Q: What does r²SCAN+U+rVV10 give for molybdenum tribromide (MoBr₃) (P6₃/mcm)?
A: The density is 4.66 g/cm³ and the energy above competing phases is 30 meV/atom.
Experiment gives it a density of 4.89 g/cm³ (hexagonal, 298 K).

Q: What does r²SCAN give for Li2MgGeS4 (Pc)?
A: The density is 2.37 g/cm³, the energy above competing phases is -15 meV/atom and the cohesive energy is 3.78 eV/atom.